Task: estimate the r2SCAN+SOC result for orthorhombic NaLi2Nb3Rh3In3 (Imm2, no. 44).
Answer: E_mix (ref. LiNbRhIn and NaNbRhIn, both F-43m) 5.694 meV per atom